{"formula": "monoclinic IrRu2CoSc2", "sg": "C2/m", "xc": "HSE06", "remark": "doubtful: the reference from which the result counts may be unsound", "ΔE_mix vs. R-3m Sc2Ru3Ir and R-3m Sc2Co3Ir [meV/atom]": -193.1}